DFT results

Calculations on the reaction Rh(acac)2* → Rh(acac)* + acac* on Rh(111) (acac: acetylacetonate) with rev-vdW-DF2 (remark: DFT didn't follow the whole path) yield a r(Rh···O) of the scissile bond in the transition structure of 2.73 Å, a magnitude of the imaginary frequency at the transition state in the rigid-slab approximation of 28 cm-1, a net charge on the adsorbate at the saddle point (Bader partitioning) of -0.65 e and a zero-point energy contribution to the forward activation barrier of -0.04 eV.